First-principles data

amorphous In-Ga-Zn-O (In:Ga:Zn = 3:1:2), In atom (bonded to 6 O; 2.58 Å from the defect) at an O vacancy with one H 2.1 Å away (charge -1; as H on metal; the missing O was bonded to 3 In; the metals nearest to the vacant site are In at 1.8 Å, In at 2.1 Å, In at 2.5 Å, In at 3.7 Å and In at 3.7 Å) by LAK on r²SCAN geometries (remark: such values missed their lab check, which had only other elements; a learned potential made the glass; the structure isn't a minimum in HSE06; it may ionize in a larger cell; metals trap two of the electrons, and in HSE06 such forms are almost never as stable as charge +1) → ¹¹⁵In C_Q -272 MHz
amorphous In-Ga-Zn-O (In:Ga:Zn = 3:2:1), In atom (bonded to 6 O; 2.48 Å from the defect) at an O vacancy (charge +2; the missing O was bonded to 3 In and 1 Zn; nearest metals In at 2.3 Å, In at 2.3 Å, Zn at 2.5 Å, In at 2.5 Å and Ga at 3.4 Å) by r2SCAN (remark: such values missed their lab check, which had only other elements; a learned potential made the glass; includes a lasting rearrangement of the glass) → ¹¹⁵In C_Q 255 MHz, EFG asymmetry parameter η 0.25
amorphous In-Ga-Zn-O (In:Ga:Zn = 4:1:1), In atom (bonded to 5 O and 1 H; to 6 O without the defect; 1.80 Å from the defect) at interstitial H (charge -1; as H on metal; nearest metals Zn at 1.7 Å, In at 1.8 Å, Ga at 2.8 Å, In at 3.3 Å and In at 3.4 Å) by LAK on r²SCAN geometries (remark: such values missed their lab check, which had only other elements; a learned potential made the glass; usually not the lowest form at this charge) → ¹¹⁵In C_Q -298 MHz
amorphous indium gallium oxide with an atomic In:Ga ratio of 3:1, In atom (bonded to 5 O; 3.47 Å from the defect) at an O vacancy (charge 0; the missing O was bonded to 4 In; nearest metals In at 1.7 Å, In at 2.3 Å, In at 2.6 Å, In at 2.7 Å and Ga at 2.9 Å) by LAK on r²SCAN geometries (remark: such values missed their lab check, which had only other elements; a learned potential made the glass; it may ionize in a larger cell) → ¹¹⁵In C_Q -157 MHz